PET-OMat-S (machine-learned potential) run on 6H-silicon carbide in P6₃mc, -1.5% strain applied along the [0001] axis finished: κl,avg (300 K) = 350.6 W/m·K, phonon thermal conductivity perpendicular to the c-axis at 300 K = 387.7 W/m·K, c-axis lattice thermal conductivity at 300 K = 276.5 W/m·K, average lattice thermal conductivity of the isotopically pure crystal at 300 K = 394.1 W/m·K [measured: SiC (6H, P63mc): thermal conductivity 4.9 W/(cm K) (single crystal, in the basal plane, 300 K, n-type, N impurity 1e17 per cm3, longitudinal heat flow); unstrained SiC (6H, P63mc): thermal conductivity 5 W/(cm K) (300 K), thermal conductivity 273 W/(m K) (single crystal, along c, 300 K, semi-insulating)]
PBEsol run on C in Fd-3m, at 5 GPa finished: κl,avg (300 K) = 2461 W/m·K, average lattice thermal conductivity of the isotopically pure crystal at 300 K = 3376 W/m·K [measured: C (diamond, Fd-3m) at ambient pressure: thermal conductivity 2100 W/(m K) (typical value)]